Calculated properties

According to r2SCAN with spin–orbit coupling, positive charge carriers (holes) in AuTmGe [P63mc] (remark: The undoped crystal's own electrons and holes change the coefficient by 10 μV/K or more up to 10²⁰ per cm³ at 300 K, up to 10²⁰ at 600 K and up to 10²⁰ at 900 K, and the second set's often at heavier doping and lower temperature too. Those values, of which some even have their sign reversed, hang on the overlap, and on giving electrons and holes the same relaxation time. r2SCAN can close a real gap) has a Seebeck coefficient S at T = 900 K and doping concentration 1e+18 cm⁻³ of -30 μV/K, a Seebeck coefficient S at T = 900 K and doping concentration 1e+19 cm⁻³ of -29 μV/K, a Seebeck coefficient S at T = 900 K and doping concentration 1e+20 cm⁻³ of -15 μV/K and a Seebeck coefficient S at T = 900 K and doping concentration 1e+21 cm⁻³ of 50 μV/K.

At the r²SCAN level, PtSrTeO6 [P312] shows a per-axis rms displacement of Sr atoms from equilibrium at 298 K of 0.084 Å, a per-axis rms displacement of Pt atoms from equilibrium at 298 K of 0.063 Å, a per-axis rms displacement of Te atoms from equilibrium at 298 K of 0.064 Å and a per-axis rms displacement of O atoms from equilibrium at 298 K of 0.088 Å.

At the r²SCAN level, Sr2VO7P [Cm] shows a wavenumber ν̃ of the most intense IR line of 842 cm^-1, an IR intensity of the most intense mode of 1577 km/mol, a summed IR intensity ΣI_IR of 8562 km/mol and a highest infrared-active longitudinal optical mode frequency of 1132 cm^-1.

At the HSE06 with spin–orbit coupling level, mobile electrons in yttrium oxyfluoride (YOF) [Pnma] shows a Seebeck coefficient S at T = 300 K and doping concentration 1e+18 cm⁻³ of -413 μV/K, a Seebeck coefficient S at T = 300 K and doping concentration 1e+19 cm⁻³ of -222 μV/K, a Seebeck coefficient S at T = 300 K and doping concentration 1e+20 cm⁻³ of -76 μV/K and a Seebeck coefficient S at T = 300 K and doping concentration 1e+21 cm⁻³ of -58 μV/K.